Computed values

| compound | system | method | remark | energy of the vertical -1 → 0 charge transition level measured from the valence band edge of amorphous HfO2 [eV] | energy gained by relaxing the defect in charge state 0 from the geometry of charge state -1 [eV] | mass-weighted displacement ΔQ between charge states 0 and -1 [amu^½ Å] |
|---|---|---|---|---|---|---|
| extra H atom at an interstitial site near the amorphous HfO2/amorphous Al2O3 interface | 1.0 Å into the amorphous Al2O3 from interface 1, bonded to 1 O at charge +1, bonded to 1 Al + 1 Hf at charge -1 | HSE06 | one site in one model; a metastable level; the H stays a proton, with its electrons on the stack's own atoms; this method missed its lab check; includes rebonding | 0.16 | 2.32 | 8.5 |